When Tl3NSe2S [Cm] is calculated with PET-MAD-S 1.6 (machine-learned potential) (remark: doubtful: it relaxed to a cell whose proportions differ from the given one's by over 8%), the volume is 25.7 Å³/atom. We ran PBEsol on a sheet of MoSe$_{2}$ (molybdenum selenide) (with +0.5% equibiaxial strain applied in the sheet plane) and found that its lattice constant a is 3.283 Å and its height between the outermost atoms is 3.315 Å. We ran rSCAN on Au$_{\mathrm{Pd}}$ in Pd-Cu compound PdCu$_{3}$ [P4/mmm, #123] (25% Au doping, -2% biaxial strain in the (001) plane) (remark: doubtful: the cell isn't fully relaxed) and found that its density of states within about 0.4 eV of the Fermi level is 0.281 states/eV per atom. When a (010)-oriented Ge$_{2}$Si$_{4}$W$_{3}$ surface [C2/m, #12] (9.2 Å thin film) is calculated with r2SCAN, the theoretical band gap is 0.00 eV. We ran PBEsol on a (100)-oriented BrClTi surface [P4/nmm, #129] (9.2 Å thin film) (remark: doubtful: it includes the strain energy of another functional's geometry) and found that its surface energy is 0.25 J/m2. When Br substituting for Se (site 5 of 5) in TeSe5 [P1] (4% Br) is calculated with PBEsol, the lattice constant a is 4.087 Å, the lattice constant b is 6.646 Å, the lattice constant c is 6.654 Å, the mean distance from the doped site to its 2 nearest neighbours is 2.818 Å and the change in volume per atom is 0.555 %. When VWN$_{2}$ (vanadium tungsten nitride) [Imm2, #44] is calculated with r2SCAN, the lattice constant a is 2.818 Å, the lattice constant b is 5.503 Å, the lattice constant c is 4.861 Å, the density is 11.58 g/cm³, the mean distance to the nearest neighbour is 2.118 Å and the mean distance from V to its 6 nearest neighbours is 2.129 Å. When neutral V$_{\mathrm{S}}$ (site 3 of 3) in a sheet of Pt$_{4}$S$_{7}$Se (calculated in a cell of 36 atoms) is calculated with PBE, the height between the outermost atoms is 2.643 Å, the mean outward shift of the defect site's first shell of neighbours is -0.022 Å and the largest shift of a host atom is 0.061 Å. We ran SevenNet-0 (machine-learned potential) on Nb$_{4}$P$_{4}$S$_{3}$Se [C2, #5] and found that its transverse speed of sound in a polycrystal is 2.675 km/s and its elastic Debye temperature is 346.4 K. We ran PBEsol on Sn$_{\mathrm{P}}$ (next to 3 Al and 1 In) in CuPt-ordered AlInP$_{2}$ [R3m, #160] (1-in-14 replacement) (remark: doubtful: the moment doesn't fit the electron count, so bands are partly filled on this k-mesh) and found that its net spin moment of the cell is 0.778 μB and its largest spin moment on one atom is 0.087 μB. When a (11-20)-oriented surface of Zr$_{2}$RuFeSe$_{2}$ (zirconium ruthenium iron selenide) [R3m, #160] (4.2 Å thin film) is calculated with PBE (remark: doubtful), the ionization potential is 3.42 eV. We ran PBE on a (001)-oriented surface of CoNiAs$_{2}$ (cobalt nickel arsenide) [Pnnm, #58] (5.4 Å thin film) and found that its work function is 4.86 eV. When Se$_{\mathrm{Cl}}$ (next to 2 Zn) in MgZnCl$_{4}$ (magnesium zinc chloride) [P-4m2, #115] (Se doping level: 12.5%) is calculated with LDA, the net spin moment of the cell is 1 μB and the largest spin moment on one atom is 0.410 μB. When a (10-11)-oriented t-Te surface (8.4 Å thin film) is calculated with PBE (remark: doubtful: it includes the strain energy of another functional's geometry), the surface energy is 0.25 J/m2. When a (11-20)-oriented surface of Al$_{2}$O$_{3}$ (aluminum oxide) [R-3, #148] (9.6 Å thin film) is calculated with LDA, the electron affinity is 4.13 eV. In experiments on Al2O3 (phase not stated), the electron affinity is 1 eV. We ran PET-OMat-S (machine-learned potential) on BiAs (bismuth arsenide) [R3m, #160] and found that its formation energy is 0.00 eV/atom.